First-principles data

monoclinic ordered Hf₀.₅Ti₀.₅IrAs in Pm | r²SCAN | volume per atom: 18.0 Å^3/atom
orthorhombic Mo₂V₃B₆ in Cmmm | r²SCAN | volume per atom: 9.2 Å^3/atom
monoclinic Ba₅Sb₂P in C2/c | r2SCAN+rVV10 | volume per atom: 42.4 Å^3/atom
orthorhombic Pd₅CaAs₂ in Immm | r²SCAN | volume per atom: 17.5 Å^3/atom